Simulation summary

WMoSSe3 in Pmn21
functional: r2SCAN
hole mass (harmonic mean over directions): 0.879 m_e

trigonal Be<sub>2</sub>CdZnTe<sub>4</sub> in P3m1, #156
functional: PBEsol
hole mass (harmonic mean over directions): 0.327 m_e
shear modulus (Hill average): 24.30 GPa
Young's modulus (Hill average): 62.86 GPa
elastic constant C11: 81.96 GPa
elastic constant C12: 33.28 GPa

rhombohedral Cd<sub>2</sub>HgMgS<sub>4</sub> in R3m, #160
functional: PBEsol
hole mass (harmonic mean over directions): 0.275 m_e

tetragonal CsAgC<sub>2</sub> in P4/mmm, #123
functional: HSE06
remark: doubtful
hole mass (harmonic mean over directions): 0.982 m_e